Calculated properties

[optB88-vdW//rev-vdW-DF2] reaction Ru(PhEt)(chd)* → Ru(chd)* + PhEt* on Ru(10-15) precovered with 11.8 H per nm², 1.69 nm² cell, PhEt: ethylbenzene, chd: 1,3-cyclohexadiene (remark: the same calculation in rev-vdW-DF2 missed its lab check on clean surfaces' barriers; the barrier may be too high, as the path starts above the reactants' lowest state; the clean surface's value is doubtful): transition-state energy relative to that on the clean surface, both referenced to the gas phase = 2.18 eV
[DFT-r2SCAN] added rhodium atom in amorphous SiO₂ of normal density made by bond switching, Fermi level at the middle of the band gap (remark: not checked against measurements; the glass is a bond-switching model): most stable charge state = 1 e